{"compound": "N on C's site near the interface of SiO2 on the polar faces of 4H-SiC", "system": "6.4 Å into the 4H-SiC from interface 1, the Si face, (0001), of 4H-SiC against SiO2, at a site bonded to 4 Si, Fermi level at the VBM of 4H-SiC, against N2 molecules and graphite", "method": "HSE06", "remark": "one site in one model; not checked against measurements", "formation energy (charge +1) [eV]": -2.56}